Calculated properties

## Y$_4$SiPTeSe (P2/m)
revTPSS results
D(E) averaged from about 0.4 eV below to about 0.4 eV above E$_F$: 0.267 states/eV per atom

## Sc$_7$CBr$_{12}$ (R3), substitutional I impurity at the Br site (I$_{Br}$) (site 3 of 4), 1 in 24
MS1 results
remark: doubtful: it includes the strain energy of another functional's geometry
energy of substitution: 0.74 eV

## AgHg2TlS4 (I-42m), Cu substituting for Ag, 1 in 4
hybrid DFT (HSE06) results
theoretical largest energy gap near the Fermi level: 0.379 eV
theoretical energy of the lowest unoccupied state relative to the highest occupied state: 0.379 eV

## Ca4Al3Si (Pmm2), Zn substituting for Si, 1 in 4
r2SCAN+SOC results
D(E) averaged from about 0.4 eV below to about 0.4 eV above E$_F$: 0.536 states/eV per atom

## aluminium sulfide (R-3), substitutional Si impurity at the Al site (Si$_{Al}$) (site 2 of 3), 1 in 16
MVS results
total spin magnetic moment of the cell: 1 Bohr magnetons
highest spin magnetic moment among all atomic sites: 0.263 Bohr magnetons

## HgCd$_2$Mg$_3$S$_6$ (P3m1), substitutional Au impurity at the Hg site (Au$_{Hg}$), 1 in 4
DFT (r2SCAN) results
energy of substitution: 1.32 eV

## NiFeMn$_2$ (I-4m2)
DFT (PBEsol) results
remark: doubtful
enthalpy of formation: -0.04 eV/atom

## HfZr3S8 (Cm)
r2SCAN+D3(BJ) results
directionally averaged hole effective mass (harmonic mean): 0.826 m0
energy relative to the composition-weighted average of ZrS$_2$ and HfS$_2$ in their P63mc forms: 0.787 meV/atom

## CdK$_2$AsH (P2$_1$/m), neutral O interstitial defect (O$_{i}$), 30-atom cell, from the pure elements
BLYP+D3 results
remark: doubtful: it includes the strain energy of another functional's geometry
energy of formation: -4.04 eV

## cobalt chromite (I4$_1$/amd)
DFT (PBEsol) results
highest spin magnetic moment among all atomic sites: 2.703 Bohr magnetons

## Ni$_5$PdPt$_2$ (R3m), substitutional Ag impurity at the Ni site (Ag$_{Ni}$) (site 1 of 5), 5% Ag
DFT (r2SCAN) results
D(E) averaged from about 0.4 eV below to about 0.4 eV above E$_F$: 0.907 states/eV per atom
spin polarization ratio near the Fermi energy: -66.91 %
total spin magnetic moment of the cell: 17.9 Bohr magnetons
highest spin magnetic moment among all atomic sites: 0.983 Bohr magnetons

## YOCl (R-3m), S substituting for O, 1 in 8
DD-RSH-CAM results
theoretical largest energy gap near the Fermi level: 6.271 eV
theoretical energy of the lowest unoccupied state relative to the highest occupied state: 6.271 eV

## (11-20)-oriented SnAu$_2$Ba$_2$As surface (P-6m2), 6.9 Å film
DFT (PBEsol) results
specific surface energy: 0.74 J/m2

## Pb3Sn2SeTe4 (Imm2), (100) surface, 6.7 Å film
DFT (PBEsol) results
specific surface energy: 0.50 J/m2

## Ni$_4$Co$_2$Zr, (101) film, about 11 Å thick (on the ordered crystal's own axes)
PBEsol+DMFT results
largest screened d-shell local moment in the paramagnetic phase: 1.068 Bohr magnetons
largest equal-time local magnetic moment of any d shell: 1.684 Bohr magnetons
mass enhancement m*/m: 2.165

## chalcopyrite ZnSiAs2 (I-42d)
DFT (PBEsol) results
cell volume per atom: 21.4 A^3/atom